First-principles data

At the DFT (r2SCAN) level, Rh5Ge2Si (Pbam, no. 55) shows a mean density of states in a window of roughly ±0.4 eV centred on EF of 0.491 states/eV per atom.